Calculated properties

Formula & Symmetry & Case & Theory & Result \\
\hline
ordered Cd$_{0.8}$Hg$_{0.2}$S & I$\bar{4}$m2, no. 119 & under +4.5% shear between [100] and [001] & Stillinger-Weber (force field) & energy relative to the unstrained cell 6.669 meV/atom; shear stress 1.901 GPa \\
W$_{2}$NbS$_{5}$Se & - & atomically thin sheet, uniaxially strained by -3% along a shortest lattice vector & PET-OMat-S (machine-learned potential) & energy relative to the unstrained cell 10.03 meV/atom; uniaxial stress, positive in tension -3.558 N/m \\
Sc3CoC4 & Immm & -2% uniaxial strain along [100] & PET-OMat-S (machine-learned potential) & energy relative to the unstrained cell 3.155 meV/atom; uniaxial stress, positive in tension -4.660 GPa \\
Co$_{3}$RhSi$_{4}$ & R3, no. 146 & ε$_{biax}$ = +1.6% in the (0001) plane & PBE & energy relative to the unstrained cell 6.461 meV/atom; mean in-plane stress, positive in tension 5.673 GPa \\